DFT results

Ac$_{4}$N$_{2}$O$_{2}$BrCl in Cm by hybrid DFT (HSE06) (remark: doubtful: it includes the strain energy of another functional's geometry) → Ac$_{2}$NOCl–Ac$_{2}$NOBr mixing energy (P3m1 endmembers as reference) 3.353 meV/atom